Computed values

## Nb3Au on diamond(110)
r2SCAN with HSE06 band edges results
remark: this method failed its lab check
n-type Schottky barrier height: 4.44 eV
p-type Schottky barrier height: 0.85 eV

## Sr<sub>3</sub>Ti<sub>2</sub>O<sub>7</sub>(001) (I4/mmm) with a Rh(100) (Fm-3m) overlayer
r2SCAN+rVV10 results
shortest film–substrate distance: 2.18 Å
interfacial dipole: 3.21 eV

## NiAs<sub>2</sub>/AlGaN<sub>2</sub>(10-10) contact
r2SCAN meta-GGA results
interface energy per unit area: 2.19 J/m²

## HfOs/3C-SiC(110) contact
r2SCAN meta-GGA results
interface energy per unit area: 2.06 J/m²

## ZnSnP<sub>2</sub>(101) (I-42d) with an In(101) (I4/mmm) overlayer
r2SCAN+rVV10 results
shortest film–substrate distance: 2.59 Å
interfacial dipole: -0.46 eV

## Ba0.5Pb0.5TiO3/K0.5Ag0.5NbO3 on K0.5Ag0.5NbO3(001)
a dielectric-dependent hybrid with spin–orbit coupling results
valence band discontinuity ΔE<sub>v</sub> (positive if higher in Ba<sub>0.5</sub>Pb<sub>0.5</sub>TiO<sub>3</sub>): 0.557 eV
calculated band gap E<sub>g</sub> of Ba<sub>0.5</sub>Pb<sub>0.5</sub>TiO<sub>3</sub>: 2.551 eV
calculated band gap E<sub>g</sub> of K<sub>0.5</sub>Ag<sub>0.5</sub>NbO<sub>3</sub>: 2.731 eV

## GaPO<sub>4</sub>(0001) (P3<sub>1</sub>21) with a ScRh<sub>3</sub>(111) (Pm-3m) overlayer
r2SCAN+rVV10 results
remark: this method failed a lab check: work of separation
work of separation per unit area: 2.10 J/m²

## ZnAl<sub>2</sub>S<sub>4</sub>(111) (Fd-3m)/MgI<sub>2</sub>(0001) (P-3m1) stack
r2SCAN+rVV10 with HSE06 band edges results
valence band discontinuity ΔE<sub>v</sub> (positive if higher in ZnAl<sub>2</sub>S<sub>4</sub>): 1.51 eV
conduction band discontinuity ΔE<sub>c</sub> (positive if higher in ZnAl<sub>2</sub>S<sub>4</sub>): 0.78 eV